DFT results

Within PET-OMAD-S (machine-learned potential), the (11-20) surface plane of ordered Cd0.5Zn0.5Te (R3m, rhombohedral) (d_slab = 9.0 Å) is found to have a surface energy σ of 0.25 J/m2.
The (010) surface of Ag2Se (Cmcm) (3.9 Å film) was studied in PBE, where its ionization energy equals 5.17 eV.